First-principles data

* alpha-quartz SiO2 in P3221, interstitial B, charge +1: r²SCAN (remark: the vacancy's electrons may be shared out unevenly) Bader charge of O (mean over 4 atoms 3.0 Å from the defect's centre) -1.61 e, Bader charge of O (mean over 2 atoms 3.1 Å from the defect's centre) -1.62 e, Bader charge of O (one atom 3.2 Å from the defect's centre) -1.62 e, Bader charge of Si (one atom 3.4 Å from the defect's centre) 3.22 e, Bader charge of Si (one atom 3.5 Å from the defect's centre) 3.22 e, Bader charge of O (mean over 2 atoms 4.7 Å from the defect's centre) -1.61 e
* a-InGaZnO4 (low density, 4.75 g/cc), In atom (bonded to 5 O; 2.95 Å from the defect) at interstitial H (charge +1; as a hydroxyl; nearest metals Ga at 2.5 Å, Ga at 2.5 Å, Zn at 2.6 Å, In at 2.9 Å and In at 3.2 Å): r²SCAN (remark: such values missed their lab check, which had only other elements; a learned potential made the glass; the structure isn't a minimum in HSE06) quadrupole coupling C_Q of ¹¹⁵In -223 MHz, field-gradient asymmetry η 0.25
* oxygen vacancy in amorphous In–Ga–Zn–O (In:Ga:Zn = 1:1:4), realization no. 4 of the 156-atom cell: r²SCAN (remark: a learned potential made the glass; not checked against measurements; the RPA puts such levels lower in energy; corrected for the glass's own relaxation) transition level below conduction band (+2/0, between each charge's most stable site) -0.25 eV
* Ru in P63/mmc, W on Ru's site at the coherent twin boundary on (10-12): RPBE on r2SCAN geometries (remark: not checked against measurements) segregation energy (on the tighter site in the fault plane, negative if bound) 0.010 eV, segregation energy (on the lowest site near the fault, negative if bound) -0.187 eV
* electron-attachment-induced cleavage of vapor-phase ReF5 into neutral ReF4 and the atomic fluorine anion: PBE0-D3(BJ)//ωB97X-D3(BJ) (remark: not checked against measurements) thermochemical threshold energy at 0 K 0.76 eV
* gas-phase dissociative ionization e⁻ + Pd(allyl)2 → Pd(allyl) + allyl⁺ + 2 e⁻: r2SCAN-D4//ωB97X-D3(BJ) (remark: not checked against measurements) thermochemical threshold energy at 0 K 11.31 eV
* the gas-phase reaction MoO(NMe2)4 → Mo(O)H(NMe2)3 + MeN=CH2: PBE0-D3(BJ) (remark: not checked against measurements) reaction enthalpy at 298 K 111.9 kJ/mol, reaction entropy at 298 K and 1 bar 179 J/(mol K)
* orthorhombic GaPtCa in Pnma, #62, r2SCAN-relaxed structure, b < a < c: r2SCAN with spin–orbit coupling + Boltzmann transport with a constant mean free path (remark: the same calculation in r2SCAN missed its lab check; the mean Hall coefficient's sign depends on the scattering that is assumed; so anisotropic that a polycrystal's value can lie far from the mean) apparent carrier density from the size of the mean Hall coefficient at 295 K 4.52 ×10²² cm⁻³, Hall mobility at 295 K per nm of mean free path 0.785 cm²/(V s)
* an isolated pair of neutral Sr and Rh atoms, lowest electronic state found, head-on collision, by centre-of-mass energy: scalar-relativistic MP2 (remark: not checked against measurements) distance of closest approach (at 30 eV) 1.358 Å, distance of closest approach (at 100 eV) 1.124 Å, distance of closest approach (at 300 eV) 0.906 Å, distance of closest approach (at 1000 eV) 0.665 Å, distance of closest approach (at 3000 eV) 0.472 Å
* 4H-SiC in P63mc, F on C's site next to N on C's site, 4H polytype, charge +1, spin 1/2, on the hexagonal site of C and the quasi-cubic site of C, about C1 symmetry, nucleus: Si with 3 C at 1.87 to 1.99 Å, 3.11 Å from the atom with the most spin: r2SCAN on HSE06 geometries (remark: this charge is never the stable one) net spin on the atom (in its Voronoi cell) 0.057 electrons
* BH2N(CH3)2* → BHN(CH3)2* + H* on Mo(111): harmonic transition-state theory on r2SCAN+rVV10//rev-vdW-DF2 (remark: the same calculation in rev-vdW-DF2 missed its lab check on barriers) log10 of the forward rate constant in s⁻¹ (200 °C) 12.1, log10 of the forward rate constant in s⁻¹ (300 °C) 12.3, log10 of the forward rate constant in s⁻¹ (400 °C) 12.5, log10 of the backward rate constant in s⁻¹ (300 °C, per site at unit coverages) 8.3, log10 of the reaction probability per collision from the gas (300 °C) 0.0
* zinc-blende GaAs in F-43m, Li on Ga's site, charge -2, no free-carrier scattering: PBEsol (partly with r2SCAN force constants) + T-matrix and Boltzmann transport (remark: the same calculation in r2SCAN missed its lab check on dopants that give free carriers; the defect's scattering is probably a little low; the change in the bonds probably reaches beyond the atoms calculated; from a small supercell, whose images affect the defect strongly) threshold defect concentration (lowering the lattice thermal conductivity at 300 K by 10%) 8.4e+18 cm⁻³, threshold defect concentration (lowering the lattice thermal conductivity at 300 K by 50%) 1.3e+20 cm⁻³
* the gas-phase dissociative electron attachment e⁻ + AlH2(OSiMe3) → AlH(OSiMe3) + H⁻: ωB97M-V//ωB97X-D3(BJ) (remark: not checked against measurements) thermochemical threshold energy at 0 K 2.88 eV
* the aqueous cleavage of the Si-O bond of Si(OSiH3)2F-OSiH3 (a cluster model of SiO2) by HCl, 3 further explicit waters, etchant at 1 mol/L, its parts already together, an alternative to the lowest path found, direct path with no adduct: ωB97M-V/C-PCM//B3LYP-D4 (remark: this method missed its lab check) Gibbs energy barrier at 25 °C (largest rise from the reactants or any minimum reached first) 90.9 kJ/mol
* aqueous cleavage of the Si-N bond of Si(NH2)2-NH in the ring Si(NH2)2NH(SiH2NH) (a cluster model of silicon nitride) by F⁻, 3 extra explicit H2O, [etchant] = 1 M, associative pathway: ωB97M-V/C-PCM//B3LYP-D4 (remark: this method missed its lab check; ωB97M-V's Si-N barriers are far below those from measured etch rates) Gibbs energy barrier at 25 °C (largest rise from the reactants or any minimum reached first) 57.9 kJ/mol, log10 of the Eyring rate per bond in s⁻¹ (25 °C, 1 mol/L of etchant) 2.7
* gas-phase reaction FeBr2 → FeBr + Br: a collision-limit estimate on r2SCAN-D4//PBE0-D3(BJ) (remark: not checked against measurements; a ground state's spin is unsure) log10 of an upper bound on the high-pressure rate constant in s⁻¹ (200 °C) -28.8, log10 of an upper bound on the high-pressure rate constant in s⁻¹ (300 °C) -20.9, log10 of an upper bound on the high-pressure rate constant in s⁻¹ (400 °C) -15.3